Task: estimate the DFT-PBEsol result for monoclinic Cd4TeS3 [Cm, no. 8].
Answer: formation energy from the elements -0.53 eV atom⁻¹

Q: What does DFT-r2SCAN give for cubic MgNiAs [F-43m, no. 216] (remark: doubtful: it includes the strain energy of another functional's geometry)?
A: The formation energy from the elements is -0.47 eV atom⁻¹.